DFT results

| crystal | symmetry | case | functional | result |
|---|---|---|---|---|
| VWN2 | Amm2 | - | PBEsol | density of states within about 0.2 eV of the Fermi energy 0.479 states/eV per atom |
| TaGe | F-43m | - | PBEsol | density of states within about 0.2 eV of the Fermi energy 0.818 states/eV per atom; avg. Fermi velocity vF 3.876 10⁵ m/s |
| PbCdCa | P-62m | under uniaxial strain of +2% in the [1-100] direction | PBE+D3 | density of states within about 0.2 eV of the Fermi energy 0.222 states/eV per atom; strain-induced change in total energy 1.366 meV atom⁻¹; uniaxial stress σ (positive in tension) 0.871 GPa |
| CuCo | P-6m2 | on the lattice of RhCo | WC | density of states within about 0.2 eV of the Fermi energy 1.137 states/eV per atom; avg. Fermi velocity vF 2.901 10⁵ m/s; degree of spin polarisation around EF -69.26 %; maximum atom-resolved spin moment 1.857 μ_B |